Simulation summary

Calculations on the reaction O-H* + Ru(EtCp)(dmpd) → O-Ru(EtCp)* + Hdmpd (Ru(EtCp)(dmpd) = (2,4-dimethylpentadienyl)(ethylcyclopentadienyl)ruthenium) on amorphous SiO2 surface bearing 4.1 OH groups per nm² (1.45 nm² cell, gas at 10 Pa) with transition-state theory on rev-vdW-DF2//r2SCAN+rVV10 (remark: not checked against measurements; one patch of a glass that a learned potential made; the slab has a lower form) yield an Arrhenius activation energy for desorption of the gaseous product at 250 °C of 1.70 eV and a common logarithm of k_des in s⁻¹ for the volatile product at 250 °C of 3.3.